{"compound": "Fe5Ga3", "space_group": "I4/mmm", "method": "r²SCAN+DMFT at 600 K with a fixed double counting, paramagnetic, with an assumed rate for phonons", "ρ(T = 600 K) calculated within DMFT [micro-ohm cm]": 137, "S (DMFT, 600 K) [μV/K]": 6.8}
{"compound": "SrDy₃Mn₄Si₄", "space_group": "P4mm", "method": "r²SCAN+DMFT at 600 K with a fixed double counting, paramagnetic, with an assumed rate for phonons", "ρ(T = 600 K) calculated within DMFT [micro-ohm cm]": 264, "S (DMFT, 600 K) [μV/K]": -5.5}
{"compound": "D019 Mn₃Sn", "method": "r²SCAN+DMFT at 600 K with a fixed double counting, paramagnetic, with an assumed rate for phonons", "ρ(T = 600 K) calculated within DMFT [micro-ohm cm]": 207, "S (DMFT, 600 K) [μV/K]": 5.5}
{"compound": "GdCo₄B", "space_group": "P6/mmm", "method": "r²SCAN+DMFT at 600 K with a fixed double counting, paramagnetic, with an assumed rate for phonons", "ρ(T = 600 K) calculated within DMFT [micro-ohm cm]": 84.9}
{"compound": "FeCo₃", "space_group": "Pm3̄m", "method": "r²SCAN+DMFT at 600 K with a fixed double counting, paramagnetic, with an assumed rate for phonons", "ρ(T = 600 K) calculated within DMFT [micro-ohm cm]": 35, "S (DMFT, 600 K) [μV/K]": 9.5}
{"compound": "TmMn₆Si₆", "space_group": "P6/mmm", "method": "r²SCAN+DMFT at 600 K with a fixed double counting, paramagnetic, with an assumed rate for phonons", "ρ(T = 600 K) calculated within DMFT [micro-ohm cm]": 102}
{"compound": "Fe₅B₆", "space_group": "Cmmm", "method": "r²SCAN+DMFT at 600 K with a fixed double counting, paramagnetic, with an assumed rate for phonons", "ρ(T = 600 K) calculated within DMFT [micro-ohm cm]": 98, "S (DMFT, 600 K) [μV/K]": 0.6}
{"compound": "Fe₈Ga₂Si", "space_group": "C2/m", "method": "r²SCAN+DMFT at 600 K with a fixed double counting, paramagnetic, with an assumed rate for phonons", "ρ(T = 600 K) calculated within DMFT [micro-ohm cm]": 145, "paramagnetic DMFT Seebeck coefficient at 600 K [μV/K]": -7}